At the r²SCAN level, the (001) surface of Sr2Pd2In in C2/c (ending in In over Sr) shows a work function of 3.3 eV.

According to r²SCAN, the (101) face of La2O2Pt in #139 (outermost layer La, subsurface O, from the bulk band edges) has an electron affinity of 1.4 eV.